{"compound": "LaAuGa6", "space_group": "P4/mmm", "system": "at 5 GPa", "method": "HSE12s", "remark": "without LO-TO splitting", "maximum zone-center phonon frequency (no LO-TO splitting) [1/cm]": 279}
{"compound": "ZrW", "space_group": "Fd-3m", "method": "DFT (PBEsol)", "lowest Γ-point phonon frequency excluding acoustic modes (imaginary reported as negative) [1/cm]": 127.5}